DFT results

| formula | case | theory | remark | Φ<sub>n</sub>(P away from electrode) − Φ<sub>n</sub>(P toward electrode) [eV] |
|---|---|---|---|---|
| a shorted capacitor of polar (Pca21) Hf0.5Zr0.5O2 (001) between Ti-ended TiN(111) electrodes | 8 cation planes thick, ordered alloy, rock-salt TiN strained to fit the film, abrupt single-domain model, polarization counted from cubic fluorite, with Pt in place of the metal of the electrode's first plane at its top interface, at the top electrode | RPBE on r2SCAN+rVV10 geometries | the same calculation in r2SCAN+rVV10 missed its lab check; an electrode reconstructed; includes any change in the interface's bonding | -0.21 |